Calculations on TaMoSi3C5 (P3m1) with r²SCAN+rVV10 yield a density of states within about 0.2 eV of the Fermi level of 0.298 states/eV per atom.
With PBEsol, we obtain for TiPdSi2 (P4/mmm, No. 123) a density of states within about 0.2 eV of the Fermi level of 0.467 states/eV per atom and a mean Fermi velocity of 4.376 10⁵ m/s.
With LDA, we obtain for HfTiS2Se2 (P-3m1) (-0.5% biaxial strain in the (0001) plane) a density of states within about 0.2 eV of the Fermi level of 0.239 states/eV per atom.
Calculations on Rh3Zn2Sb (P-3m1, No. 164) (-2.4% strain along the [11-20] axis, no transverse cell relaxation) with PBEsol yield a density of states within about 0.2 eV of the Fermi level of 0.521 states/eV per atom and a uniaxial stress, positive in tension of -7.307 GPa.
With r2SCAN, we obtain for Ba4AsSe3 (Pm-3m) a density of states within about 0.2 eV of the Fermi level of 0.574 states/eV per atom, a shear modulus (Hill average) of 19.43 GPa, a Young's modulus (Hill average) of 49.70 GPa, an elastic constant C11 of 79.14 GPa, an elastic constant C12 of 16.64 GPa and an elastic constant C44 of 14.00 GPa.
With PBEsol, we obtain for Pd2Ni2GeTa (P4mm, No. 99) a density of states within about 0.2 eV of the Fermi level of 0.437 states/eV per atom.
With r²SCAN+D3(BJ), we obtain for Zr3AlN (Cmcm, No. 63) ([001] axis strained uniaxially by -1.5%) a density of states within about 0.2 eV of the Fermi level of 0.543 states/eV per atom, an energy relative to the unstrained cell of 2.801 meV/atom and a uniaxial stress, positive in tension of -3.564 GPa.
Calculations on Ta5W4Mo (P4/mmm, No. 123) ([110] axis strained uniaxially by +3%) with TASK yield a density of states within about 0.2 eV of the Fermi level of 0.630 states/eV per atom.
Calculations on YCo2Ga2 (I4/mmm, No. 139) with MS2 yield a density of states within about 0.2 eV of the Fermi level of 0.513 states/eV per atom.
With r²SCAN+rVV10, we obtain for Sb2AgTe4 (P3m1, No. 156) a density of states within about 0.2 eV of the Fermi level of 0.446 states/eV per atom.
In the lab, FePt3 (Pm-3m) shows an ordered moment of 3.3 μB (for Fe). Calculations on L12 FePt3 (Pm-3m) with r2SCAN (remark: not the ground state) yield a density of states within about 0.2 eV of the Fermi level of 0.582 states/eV per atom, a mean Fermi velocity of 4.882 10⁵ m/s, a spin polarisation near the Fermi level of -11.63 % and a largest spin moment on one atom of 3.651 μB.
With r2SCAN, we obtain for Mn3Fe2Co2 (Fmmm, No. 69) (+2.4% strain along the [001] axis, no transverse cell relaxation) a density of states within about 0.2 eV of the Fermi level of 0.620 states/eV per atom, a spin polarisation near the Fermi level of -51.87 %, a largest spin moment on one atom of 3.726 μB, an energy relative to the unstrained cell of 5.872 meV/atom and a uniaxial stress, positive in tension of 6.036 GPa.
Calculations on PtRh4 (I4/m) with SCAN yield a density of states within about 0.2 eV of the Fermi level of 1.360 states/eV per atom.
With PBEsol, we obtain for TaWIr3Co3 (Amm2, No. 38) a density of states within about 0.2 eV of the Fermi level of 0.683 states/eV per atom, a spin polarisation near the Fermi level of 3.55 % and a largest spin moment on one atom of 0.163 μB.
With LDA, we obtain for UCoGa5 (P4/mmm, No. 123) (biaxially strained by +1% in the (001) plane) a density of states within about 0.2 eV of the Fermi level of 0.610 states/eV per atom, an energy relative to the unstrained cell of 2.292 meV/atom and a mean in-plane stress, positive in tension of 2.312 GPa.
With r2SCAN, we obtain for Ti2Nb2MoNi (P4mm, No. 99) (biaxially strained by -3% in the (110) plane) a density of states within about 0.2 eV of the Fermi level of 0.986 states/eV per atom, an energy relative to the unstrained cell of 15.42 meV/atom and a mean in-plane stress, positive in tension of -6.040 GPa.
Calculations on InGa2B2Bi5 (R3m, No. 160) (+3.6% biaxial (0001) strain at constant perpendicular cell length) with vdW-DF yield a density of states within about 0.2 eV of the Fermi level of 0.200 states/eV per atom.
With PBEsol+U, we obtain for Gd2B3C2 (Cmmm, No. 65) (+1.5% strain along the [001] axis, no transverse cell relaxation) a density of states within about 0.2 eV of the Fermi level of 0.291 states/eV per atom, a spin polarisation near the Fermi level of -3.25 % and a largest spin moment on one atom of 6.922 μB.
With OFR2, we obtain for Nb3Mo3PbGe (R3, No. 146) ([0001] axis strained uniaxially by +3%) a density of states within about 0.2 eV of the Fermi level of 0.450 states/eV per atom.
Calculations on Ni7Co (R-3m, No. 166) with r2SCAN yield a density of states within about 0.2 eV of the Fermi level of 1.028 states/eV per atom, a spin polarisation near the Fermi level of -69.93 % and a largest spin moment on one atom of 2.072 μB.
Calculations on Mn4GaC2As (P-6m2, No. 187) (at 4.5 GPa) with LDA yield a density of states within about 0.2 eV of the Fermi level of 0.825 states/eV per atom, a spin polarisation near the Fermi level of -4.96 % and a largest spin moment on one atom of 1.325 μB.
Calculations on SrPd2In (P6_3/mmc, No. 194) with PBEsol yield a density of states within about 0.2 eV of the Fermi level of 0.475 states/eV per atom.
Calculations on Cd6Si2NF (Fm-3m, No. 225) with LDA yield a density of states within about 0.2 eV of the Fermi level of 0.402 states/eV per atom.
With PBEsol+SOC, we obtain for Sc2In2Se3Te3 (Pm, No. 6) (at 4 GPa) a density of states within about 0.2 eV of the Fermi level of 0.290 states/eV per atom.